hydroxylated monoclinic HfO2(-111), with 2.3 terminal OH and 2.3 bridging OH per nm², surface Hf atom (bonded to 6 O, and to N of the adsorbate; 1.5 Å below the adsorbate-free surface's top heavy atom) beside the adsorbed product of the step O-H* + O-Hf(NMe2)3* → (O)2Hf(NMe2)2* + HNMe2 (earlier: Hf(NMe2)4 binds at O-H and loses NMe2 as HNMe2), coverage 0.76 per nm²
functional: r²SCAN on r²SCAN+rVV10 geometries
remark: the product may have lower forms
ground-state partial charge on Hf from Bader analysis: 2.63 e
QTAIM charge of Hf in the presence of the core hole, including the hole's charge: 2.75 e